First-principles data

We ran r2SCAN+U on Ba2YUO6 (#225) and found that its volume is 16.7 Å³ per atom.

When lithium nickel vanadate (LiNiVO4) (#63) is calculated with r2SCAN+U, the volume is 10.5 Å³ per atom.